We ran TASK on the F-decorated V_O near the interface between the (001) face of monoclinic HfO2 and amorphous SiO2 (within monoclinic HfO2, 1.5 Å away from interface no. 1) (remark: one site in one model; the same calculation in HSE06 missed its lab check) and found that its Et − EV (+1/-1, m-HfO2) is 4.68 eV.